When NaCaP (F-43m, No. 216) is calculated with GGA-PBEsol, the median optical transition energy is 4.051 eV, the Poisson's ratio (Voigt–Reuss–Hill average) is 0.242, the polycrystalline longitudinal sound velocity is 5.942 km/s, the polycrystalline shear wave velocity is 3.468 km/s and the θD from the mean sound velocity is 390.4 K.
When In4BP3As2 (Imm2) is calculated with revTPSS, the median optical transition energy is 3.595 eV.
We ran MGGAC on Cs2MgZnAg2S4 (C222) and found that its median optical transition energy is 6.897 eV.
When BN (F-43m, No. 216) (applied [110]–[001] shear of +3.6%) is calculated with r²SCAN, the median optical transition energy is 13.05 eV, the energy relative to the unstrained structure is 11.11 meV per atom and the shear stress is 16.76 GPa.